Simulation summary

- RuNiAl (Cmcm): DFT-LDA DOS within ~0.2 eV of EF 0.909 states/eV per atom
- Ni3Bi2Te2 (C2/m): vdW-DF3-opt1 DOS within ~0.2 eV of EF 0.618 states/eV per atom
- Nb5Cr4Fe (P4/mmm), (110) surface plane, 8.6 Å film: HSE03 DOS within ~0.2 eV of EF 0.701 states/eV per atom, spin polarization ratio near the Fermi energy -26.38 %, maximum local spin moment 3.342 Bohr magnetons
- PtAl, (110) film, about 9 Å thick, with Si for the outermost Al: GGA-PBEsol DOS within ~0.2 eV of EF 0.413 states/eV per atom
- D019 Ti3In, (10-10) surface plane, 10.1 Å film: GGA-PBEsol DOS within ~0.2 eV of EF 1.452 states/eV per atom
- Ti2MoGe6 (C222): HSE12 DOS within ~0.2 eV of EF 0.223 states/eV per atom
- Ti4TaRu5 (P4/mmm), (101) surface plane, 12.0 Å film: r²SCAN+SOC (remark: doubtful) DOS within ~0.2 eV of EF 0.538 states/eV per atom
- BaIrAs2, (001)-oriented film, about 11 Å thick (on the ordered crystal's own axes): GGA-PBEsol DOS within ~0.2 eV of EF 0.566 states/eV per atom
- Mn4CuAl5 (P4/mmm), (110) surface plane, 5.8 Å film: HSE DOS within ~0.2 eV of EF 0.316 states/eV per atom, spin polarization ratio near the Fermi energy -33.28 %, maximum local spin moment 3.870 Bohr magnetons
- rubidium copper trichloride (RbCuCl3) (I4/mcm), (100) surface plane, 10.5 Å film: GGA-PBEsol (remark: doubtful: the k-mesh, or the interpolation on it, may be too coarse) DOS within ~0.2 eV of EF 0.102 states/eV per atom
- MgVGe (P4/nmm), (100) surface plane, 3.8 Å film: r²SCAN DOS within ~0.2 eV of EF 1.001 states/eV per atom
- Ti3WIr2, (110)-oriented film, about 9 Å thick ({110} on the underlying cubic axes), with Rh for the outermost Ir: rev-vdW-DF2 DOS within ~0.2 eV of EF 0.966 states/eV per atom